First-principles data

C1 O2 (space group P42/mnm), at 0.5 GPa | r2SCAN+D3(BJ) (remark: doubtful) | hole eff. mass (directional harmonic avg.) 2.945 m0
S1 Se1 Te8 Zn10 (space group C222) | r2SCAN meta-GGA | hole eff. mass (directional harmonic avg.) 0.256 m0
C12H18P2O5 (space group P1), at 1.5 GPa | rVV10 | hole eff. mass (directional harmonic avg.) 1.004 m0
O5 V2 (space group Pbam), on the lattice of Ta2O5 | DFT (PBEsol) (remark: doubtful) | hole eff. mass (directional harmonic avg.) 5.556 m0
As4 Ir1 Rh3 Ti4 (space group P-43m), on the lattice of Hf4IrRh3As4 | DFT (PBEsol) | hole eff. mass (directional harmonic avg.) 0.502 m0 | VRH shear modulus G 51.92 GPa | Young's modulus (Voigt–Reuss–Hill average) 134.8 GPa | elastic tensor component C11 161.0 GPa | elastic tensor component C12 86.38 GPa
Ge1 I3 (space group R-3) | mTASK | hole eff. mass (directional harmonic avg.) 1.833 m0
Li5AgO4 (space group C2/m) | DFT (PBEsol) (remark: doubtful) | hole eff. mass (directional harmonic avg.) 3.972 m0
C5H3I2N (space group Fmm2), at 2 GPa | rVV10 | hole eff. mass (directional harmonic avg.) 0.798 m0
C10H8N6 (space group P21), at 1 GPa | HISS (remark: doubtful) | hole eff. mass (directional harmonic avg.) 8.996 m0
Ge1 Se2 Sn1 (space group Pmn21), +1% uniaxial strain along [100] | r2SCAN+rVV10 | hole eff. mass (directional harmonic avg.) 0.272 m0 | strain energy Es 0.434 meV/atom | longitudinal stress in uniaxial tension (+) or compression (−) 0.519 GPa
Cu4 Ge1 S8 Si1 Zn2 (space group C2), +3% uniaxial strain along [010], other dimensions held | r2SCAN meta-GGA | hole eff. mass (directional harmonic avg.) 0.714 m0 | strain energy Es 5.499 meV/atom | longitudinal stress in uniaxial tension (+) or compression (−) 3.361 GPa
Cd5SnS5Se (space group Cm) | r2SCAN meta-GGA (remark: doubtful) | hole eff. mass (directional harmonic avg.) 1.640 m0
C28H24N2O4Se4 (space group P-1) | HSE06+D3 (remark: doubtful) | hole eff. mass (directional harmonic avg.) 5.379 m0
O2 S1 Se1 Te2 (space group Pm), -2% biaxial strain in the (001) plane | DFT-LDA | hole eff. mass (directional harmonic avg.) 0.865 m0
Br3 Li1 Na2 O3 W1 (space group R3) | HSE06 hybrid DFT (remark: doubtful) | hole eff. mass (directional harmonic avg.) 0.920 m0
C4H12F4O2Se2Sn2 (space group P-1), at 1 GPa | PBEsol+D3(BJ) | hole eff. mass (directional harmonic avg.) 2.086 m0
Cd1 K2 Se4 Si1 (space group I-42m) | r2SCAN meta-GGA | hole eff. mass (directional harmonic avg.) 1.278 m0
K2Ti4O9 (space group C2/m), -1.2% uniaxial strain along [010] | DFT (PBEsol) (remark: doubtful) | hole eff. mass (directional harmonic avg.) 4.978 m0
dehydroxylated pyrophyllite (Al2Si4O11) (space group P-1) | r2SCAN+D3(BJ) | hole eff. mass (directional harmonic avg.) 4.063 m0
red oxygen (O), at 6 GPa | rev-vdW-DF2 (remark: doubtful) | hole eff. mass (directional harmonic avg.) 1.067 m0
Sc4AsP3S8Se8 (space group C2) | DFT (PBEsol) | hole eff. mass (directional harmonic avg.) 1.284 m0
Cd1 Cs1 Fe1 H6 Rb1 (space group P3m1), on the lattice of CsRbMgFeH6 | rSCAN (remark: doubtful) | hole eff. mass (directional harmonic avg.) 6.410 m0
C6H14O5 (space group C2), at 1.5 GPa | mBEEF | hole eff. mass (directional harmonic avg.) 2.235 m0
Bi1 K2 Mg2 Sb1 (space group P4mm) | DFT-LDA (remark: doubtful) | hole eff. mass (directional harmonic avg.) 0.460 m0